atomic nickel adsorbed on suspended monolayer 2H-WS2 subjected to 4% equibiaxial tension
functional: HSE06
remark: such sites, shapes and spins missed their lab check
height of the Ni atom above the outermost atomic plane (q = 0): 0.93 angstrom
atomic charge of Ni by Bader partitioning, total charge 0: 0.29 e